Calculated properties

With r²SCAN, we obtain for Mg2RhPt in Fm-3m, no. 225 a r2SCAN resistivity of a square wire of width 8 nm at room temperature of 16.8 μΩ cm. With r²SCAN, we obtain for LaPd3 in I4/mmm, no. 139 a r2SCAN resistivity of a square wire of width 8 nm at room temperature of 42.5 μΩ cm. With r²SCAN, we obtain for InP3 in R-3m, no. 166 a r2SCAN resistivity of a square wire of width 8 nm at room temperature of 195.5 μΩ cm. Calculations on LiPdPtZn in F-43m, no. 216 with r²SCAN yield a r2SCAN resistivity of a square wire of width 8 nm at room temperature of 23.7 μΩ cm.